DFT results

compound	space group	system	experimental value	theory	remark	energy of formation [eV per atom]
strontium molybdenum ruthenium oxide Sr2MoRuO6	#87	-	-	PBE	-	-2.16
copper tin oxide CuSnO2	#99	-	-	LDA	doubtful: it includes the strain energy of another functional's geometry	-1.02
Hf3NbN4	Pm-3m	-	-	SevenNet-l3i5 (machine-learned potential)	-	-1.59
BiSbTe3	#166	-	-	LDA	-	-0.17
Co6Ni2Si3Ge	#6	-	-	SCAN	doubtful: it includes the strain energy of another functional's geometry	-0.38
Fe2SbAsS2	P-1	-	-	revPBE	doubtful: it includes the strain energy of another functional's geometry	-0.27
cadmium manganese chloride CdMnCl4	#10	freestanding sheet, 1 layer	-	rev-vdW-DF2	-	-1.14
tantalum manganese germanide TaMnGe4	#12	-	-	PBEsol	doubtful: it includes the strain energy of another functional's geometry	-0.07
Na4O12IBr3	#146	-	-	PBE	doubtful: it includes the strain energy of another functional's geometry	-0.64
intermetallic Co3Cu	#221	-	-	RPBE	-	0.12
titanium iridium oxide TiIrO4	#65	-	-	vdW-DF-cx	-	-2.08
ZnSiO3	C2/m	-	ZnSiO3 (phase not stated): formation enthalpy = -1260 kJ/mol (298 K)	PBE	-	-2.04